First-principles data

Q: What does r2SCAN+rVV10 give for W2N3Cl3 [Pm] (remark: doubtful)?
A: The harmonic average of the effective mass of holes over crystal directions is 0.795 m_e.

Task: estimate the rev-vdW-DF2 result for Ni2TeSe3 [C2/m].
Answer: formation energy -0.3 eV atom⁻¹

Task: estimate the HSE06 result for TlGdSe2 [R-3m].
Answer: formation energy -1.5 eV atom⁻¹

Q: What does WC give for RhAuSe2 [P6_3/mmc] (remark: doubtful: the gap is so narrow that the bands may be crossed or inverted)?
A: The calculated smallest direct gap is 0.573 eV.

Q: What does r2SCAN give for Al5NbTi6 [Cmmm] (+0.8% biaxial strain in the (010) plane)?
A: The longest Ti–neighbour distance in the first coordination sphere is 3.368 Å and the lattice strain perpendicular to the (010) planes is -0.512 %.

Q: What does r2SCAN give for strontium zirconium selenide [Pnma] (+0.5% uniaxial strain along [001])?
A: The harmonic average of the effective mass of holes over crystal directions is 0.404 m_e, the strain energy Es is 0.109 meV/atom and the uniaxial stress (tension positive) is 0.295 GPa.

Task: estimate the HSE06 result for SnMg2Se4 [Fd-3m] (remark: doubtful: it includes the strain energy of another functional's geometry).
Answer: formation energy -0.9 eV atom⁻¹

Task: estimate the vdW-DF-C09 result for AgZrLaN [Cmcm] (+1% biaxial strain in the (100) plane).
Answer: D(E) averaged from about 0.2 eV below to about 0.2 eV above EF 0.630 states/eV per atom

Task: estimate the r2SCAN result for Zn2Cd2MgO5 [Cm].
Answer: V/N 13 Å3/atom

Q: What does LDA give for Sn2Hf [Cmcm] (+3% shear strain between [001] and [010])?
A: The D(E) averaged from about 0.2 eV below to about 0.2 eV above EF is 0.386 states/eV per atom.

Q: What does r2SCAN give for HMnOI [Pmc2_1] (-2% biaxial strain in the (010) plane)?
A: The V/N is 17 Å3/atom.

Q: What does r2SCAN give for La2InTe [Pmmm]?
A: The calculated band gap is 0.0 eV.

Q: What does LAK give for Hf4S6SeTe [P3m1]?
A: The D(E) averaged from about 0.4 eV below to about 0.4 eV above EF is 0.192 states/eV per atom.

Task: estimate the PBEsol result for Pt5Ge2Si3 [P2/m] (at 4.5 GPa).
Answer: V/N 16 Å3/atom

Q: What does WC give for HfZrPdS6 [P1] (+2% biaxial strain in the (010) plane, other dimensions held) (remark: doubtful)?
A: The CBM effective mass is 0.59 m_e.

Task: estimate the LDA result for ZrHf3O2Te2 [P3m1] (on the lattice of Hf3ZrC2Te2).
Answer: calculated band gap 0.0 eV